Q: What does r2SCAN+SOC give for Cs3RbLi2P2 in Pm, no. 6?
A: The mean atomic volume is 34.6 Å³/atom.

Task: estimate the PBEsol result for Co8SnGe in C2/m (remark: without LO-TO splitting).
Answer: highest-frequency Γ mode without LO–TO splitting 332 cm^-1

Task: estimate the mBEEF result for Mn2CoZn in P4mm, no. 99 (biaxial ε∥ = -1.5%, (100) plane).
Answer: electronic DOS in a window of about ±0.2 eV centered on the Fermi energy 0.835 states/eV per atom, average band velocity magnitude at EF 2.468 10⁵ m/s, spin polarisation near the Fermi level -55.81 % and largest on-site spin moment 3.903 Bohr magnetons

Task: estimate the HSE06 result for CaPt2BP in I4mm, no. 107 (lattice fixed to that of CaCo2BP).
Answer: electronic DOS in a window of about ±0.2 eV centered on the Fermi energy 0.237 states/eV per atom

Task: estimate the HSE06 result for HfNb2CN2 in Immm, no. 71.
Answer: calculated bandgap 0.00 eV

Q: What does PBEsol give for BaMgSnSe4 in P4/nbm?
A: The harmonic mean of the directional hole effective masses is 0.661 mₑ, the Hill shear modulus is 12.68 GPa, the Hill Young's modulus EH is 32.34 GPa, the elastic stiffness c11 is 44.97 GPa and the elastic stiffness c12 is 12.51 GPa.

Q: What does SOGGA11 give for Ba2SrRuO6 in I4/m (-1.5% biaxial strain in the (001) plane, other dimensions held) (remark: not the ground state)?
A: The calculated bandgap is 0.00 eV.

Task: estimate the PBE0-1/3 result for Na2LiSb in Fm-3m (remark: doubtful: it includes the strain energy of another functional's geometry).
Answer: formation energy referenced to the Fm-3m phases of Li3Sb and Na3Sb 118.6 meV/atom

Task: estimate the PET-MAD-S 1.6 (machine-learned potential) result for LiInF4 in Cmmm, no. 65 (remark: without LO-TO splitting).
Answer: highest-frequency Γ mode without LO–TO splitting 527 cm^-1

Q: What does HSE06 give for Sc10CuAu in I4/mmm, no. 139?
A: The electronic DOS in a window of about ±0.4 eV centered on the Fermi energy is 0.746 states/eV per atom, the spin polarisation near the Fermi level is 22.22 % and the largest on-site spin moment is 0.836 Bohr magnetons.

Task: estimate the PET-OMat-S (machine-learned potential) result for ZrPt2 in I4/mmm, no. 139.
Answer: mean atomic volume 17.7 Å³/atom

Task: estimate the rev-vdW-DF2 result for InGaSSe in P3m1, no. 156.
Answer: mean atomic volume 25.6 Å³/atom